Computed values

PET-OMAD-S (machine-learned potential) predicts that Be3 Mg1 (P-6m2) has an elastic stiffness c44 of 81.71 GPa.

PET-OMAD-S (machine-learned potential) predicts that As2 S6 Zr1 (P4_2/m) has an elastic stiffness c44 of 4.67 GPa, a highest phonon frequency at q = 0 for the cell used in the calculation of 459.5 cm-1, a VRH Poisson's ratio of 0.275, a longitudinal sound speed in the polycrystalline material of 2.893 km s⁻¹, a v_t (polycrystal) of 1.611 km s⁻¹ and a Debye temperature (elastic) of 177.9 K.

PET-OMat-S (machine-learned potential) predicts that Sc2 Se1 Te2 (P-6m2) has an elastic stiffness c44 of 13.94 GPa, a VRH Poisson's ratio of 0.348, a longitudinal sound speed in the polycrystalline material of 3.973 km s⁻¹, a v_t (polycrystal) of 1.918 km s⁻¹ and a Debye temperature (elastic) of 204.6 K.

MACE-MPA-0 (machine-learned potential) gives Ru2Pt2NiAl5 (P4mm) an elastic stiffness c44 of 92.29 GPa.

MACE-MPA-0 (machine-learned potential) predicts that PdNi2 (P-3m1) has an elastic stiffness c44 of 73.08 GPa, a VRH Poisson's ratio of 0.316, a longitudinal sound speed in the polycrystalline material of 5.473 km s⁻¹, a v_t (polycrystal) of 2.837 km s⁻¹ and a Debye temperature (elastic) of 406.0 K.

SevenNet-0 (machine-learned potential) predicts that ordered Na0.5Li0.5Ta0.5Nb0.5O3 (R3) has an elastic stiffness c44 of 41.06 GPa, a highest phonon frequency at q = 0 for the cell used in the calculation of 888.4 cm-1, an enthalpy of mixing ΔH_mix from the R3 end members Li2TaNbO6 and Na2TaNbO6 of 14.17 meV atom⁻¹, a VRH Poisson's ratio of 0.272, a longitudinal sound speed in the polycrystalline material of 5.311 km s⁻¹ and a v_t (polycrystal) of 2.974 km s⁻¹.